{"compound": "TlTeI3", "space_group": "P2_1/c", "method": "HSEsol", "calculated least direct gap [eV]": 1.82, "density [g/cm³]": 5.81, "energy above competing phases [meV/atom]": 51}
{"compound": "Cd2Sn2AsP3", "space_group": "C2", "method": "AMSET without the carriers' screening of phonons (r2SCAN's bands fitted to HSE06's, with spin-orbit coupling)", "share of polar phonons in the pure crystal's scattering of electrons at 300 K [%]": 96, "ratio of the best axis's peak power factor with electrons at 300 K by AMSET to the worst axis's at that doping": 1.1, "peak power factor with electrons at 300 K by AMSET along the best axis [μW/(cm K²)]": 7.7, "conductivity with 10¹⁹ electrons per cm³ at 300 K by AMSET [S/cm]": 1452, "mobility with 10¹⁹ electrons per cm³ at 300 K by AMSET [cm²/(V s)]": 906}
{"compound": "cubic SrVO3", "method": "DFT-r2SCAN", "root-mean-square Fermi velocity [10⁵ m/s]": 4.14}
{"compound": "Rb2HgAsBr6", "space_group": "Fm-3m", "method": "r2SCAN+rVV10", "spin polarisation of the current, negative for the minority spin [%]": 0.00, "root-mean-square Fermi velocity [10⁵ m/s]": 7.40, "lowest plasma frequency of any direction [eV]": 2.81, "resistivity times mean free path [10⁻¹⁶ Ω m²]": 47.4, "resistivity times mean free path, along the best axis [10⁻¹⁶ Ω m²]": 47.4, "resistivity times mean free path, along the worst axis [10⁻¹⁶ Ω m²]": 47.4}
{"compound": "SrCa2Mg", "space_group": "Cmcm", "method": "DFT-r2SCAN", "density [g/cm³]": 1.92, "energy above competing phases [meV/atom]": 47, "cohesive energy [eV/atom]": 1.92, "states at Fermi level [per eV per atom]": 0.90}
{"compound": "Cu2SiTe2Se", "space_group": "Cmc21", "method": "r2SCAN+rVV10", "volume [Å³ per atom]": 23.8}
{"compound": "Ca2FeN2", "space_group": "C2/m", "method": "DFT-r2SCAN", "density [g/cm³]": 3.49, "energy above competing phases [meV/atom]": -27, "cohesive energy [eV/atom]": 4.58}
{"compound": "Mg2ZrO4", "space_group": "P4_122", "method": "DFT-HSE06", "calculated least direct gap [eV]": 6.31}